First-principles data

Within r2SCAN, BaNi2Si2 in I4/mmm is found to have a net magnetization of 0.00 Bohr magnetons per atom. Within r²SCAN+U, scaled to measurement, NaInW$_{2}$O$_{8}$ in P2/c is found to have a r2SCAN+U photon energy of the ²E_g → ⁴A_2g line of tetravalent manganese of 1.82 eV.